Calculated properties

| crystal | space group | system | theory | electronic DOS in a window of about ±0.4 eV centered on the Fermi energy [states/eV per atom] |
|---|---|---|---|---|
| HfTiZn2 | Fm-3m | Hg substituting for Zn, 1 in 16 | HSEsol | 0.375 |
| L12 PdCu3 | Pm-3m | - | LDA (VWN) | 0.398 |
| monoclinic LaPdBi2 | C2/m, #12 | neutral native lanthanum interstitial, simulation box of 32 atoms | r²SCAN | 0.478 |
| tetragonal Zr2NbSb | P4/mmm, #123 | - | WC | 0.714 |
| Sc4IrCoNi2 | R-3m | - | r²SCAN+SOC | 0.602 |
| orthorhombic Ba3Ga2Ge2 | Immm, #71 | - | HISS | 0.270 |
| monoclinic CaGe2P2 | C2/m, #12 | - | r²SCAN+rVV10 | 0.098 |
| WNi4 | I4/m | Mo substituting for W, 25% Mo | GGA-PBEsol | 1.017 |